Calculated properties

[DFT-PBE] hexagonal Zr₄W₃ (space group #191): modulus of rigidity (G) = 47 GPa, Young's modulus = 128 GPa
[DFT-PBE] orthorhombic Ag₃AsS₄ (silver thioarsenate) (space group #31): magnetic moment per atom = 0.00 μB per atom